{"compound": "glassy Ga2O3", "system": "O atom (bonded to 3 Ga; 3.49 Å from the defect) at an O vacancy holding one H (charge +1; as H on metal; the missing O was bonded to 3 Ga; nearest metals Ga at 1.6 Å, Ga at 2.8 Å, Ga at 3.0 Å, Ga at 3.1 Å and Ga at 3.3 Å)", "method": "LAK on r²SCAN geometries", "remark": "such values missed their lab check; a learned potential made the glass", "C_Q(¹⁷O) [MHz]": 4.39}
{"compound": "amorphous ternary oxide containing indium and gallium in a mole ratio of 1 to 5", "system": "O atom (bonded to 3 Ga; to 2 Ga without the defect; 3.98 Å from the defect) at interstitial H (charge +1; as a hydroxyl; nearest metals Ga at 2.5 Å, Ga at 2.6 Å, In at 2.8 Å, Ga at 2.8 Å and Ga at 2.8 Å)", "method": "HSE06 on r²SCAN geometries", "remark": "such values missed their lab check; a learned potential made the glass; includes a lasting rearrangement of the glass", "C_Q(¹⁷O) [MHz]": 5.34}